DFT results

Calculations on Y2C2Se (C2/m) with r2SCAN+rVV10, for the best-conducting or the mean polarisation yield a lowest plasmon energy for the most conductive or the average polarisation of 2.67 eV.